{"compound": "cyclo[CCHCHCHCH] adsorbed on Ni/Si-terminated NiSi(010) (axes b < a < c)", "method": "rev-vdW-DF2", "nearest surface Si distance from adsorbate C [Å]": 1.91, "nearest surface Ni distance from adsorbate C [Å]": 2.26, "longest carbon-carbon bond length in the adsorbate [Å]": 1.50, "intra-adsorbate C–H bond length [Å]": 1.09}
{"compound": "CN adsorbed on Si-terminated PtSi(011) (axes b < a < c)", "method": "rev-vdW-DF2", "nearest surface Si distance from adsorbate C [Å]": 1.84, "intra-adsorbate C–N bond length [Å]": 1.17}
{"compound": "CH3CH adsorbed on Mo/Si-terminated tetragonal MoSi2(110)", "method": "rev-vdW-DF2", "nearest surface Si distance from adsorbate C [Å]": 1.94, "nearest surface Mo distance from adsorbate C [Å]": 2.44, "nearest surface Mo distance from adsorbate H [Å]": 1.94, "longest carbon-hydrogen bond length in the adsorbate [Å]": 1.20, "d(C–C) in the adsorbate [Å]": 1.53}
{"compound": "CHNH/C54-TiSi2(131) (Si/Ti-terminated, axis convention a < b < c)", "method": "rev-vdW-DF2", "nearest surface Si distance from adsorbate C [Å]": 1.85, "nearest surface Ti distance from adsorbate C [Å]": 2.31, "nearest surface Si distance from adsorbate N [Å]": 1.84, "nearest surface Ti distance from adsorbate N [Å]": 2.27, "intra-adsorbate C–H bond length [Å]": 1.09, "intra-adsorbate C–N bond length [Å]": 1.38}
{"compound": "CH3C(CH2)NH adsorbed on Si-terminated NiSi2(111)", "method": "rev-vdW-DF2", "nearest surface Si distance from adsorbate C [Å]": 2.09, "nearest surface Si distance from adsorbate N [Å]": 1.86, "longest carbon-carbon bond length in the adsorbate [Å]": 1.49, "intra-adsorbate C–N bond length [Å]": 1.34}
{"compound": "C* on Co/Si-terminated CoSi2(110)", "method": "rev-vdW-DF2", "nearest surface Si distance from adsorbate C [Å]": 1.81, "nearest surface Co distance from adsorbate C [Å]": 1.92}
{"compound": "cyclo[CCCHCHCH] adsorbed on Ru/Si-terminated CsCl-type RuSi(110)", "method": "rev-vdW-DF2", "nearest surface Si distance from adsorbate C [Å]": 1.91, "nearest surface Ru distance from adsorbate C [Å]": 2.25, "longest carbon-carbon bond length in the adsorbate [Å]": 1.50, "intra-adsorbate C–H bond length [Å]": 1.09}